With LAK with a full core hole on r2SCAN geometries, we obtain for an O atom (neighbours Ga at 1.78 Å (which has 4 O), Ga at 1.87 Å (5 O), Ga at 2.09 Å (6 O)) in amorphous oxide of Ga and Zn in the atomic ratio 5:1 (quenched sample no. 7, free of defects, convolved with a 1 eV broadening function, energies calibrated on the observed peak of ZnO) (remark: such values missed their lab check; a learned potential made the glass) an onset of the O K-edge absorption (where the cross-section reaches 0.25 Mb) of 532.43 eV, a centroid of the O K-edge absorption (over 528 to 548 eV) of 538.90 eV, a peak energy of the O K-edge absorption (1st of 2 peaks) of 534.7 eV and a peak energy of the O K-edge absorption (2nd of 2 peaks) of 541.9 eV.